Calculated properties

transition-state theory on optB88-vdW//r²SCAN+rVV10 run on bare WC(0001), ending in W, tetrakis(dimethylamido)hafnium adsorbed, surface cell area 0.88 nm², p = 10 Pa (remark: not checked against measurements) finished: base-10 logarithm of the equilibrium fractional coverage of the intact adsorbate at 250 °C, without reactions = 0.0
rev-vdW-DF2 run on adlayer of atomic Ni on Ni-terminated δ-Ni2Si(100) (axes b < a < c), supercell area of 1.05 nm² (remark: lies above a mixture of thinner and denser layers in rev-vdW-DF2) finished: Φ at 17.2 adsorbates per nm² = 5.08 eV, mean net charge per adsorbate from Bader analysis, coverage 17.2 per nm² = -0.10 e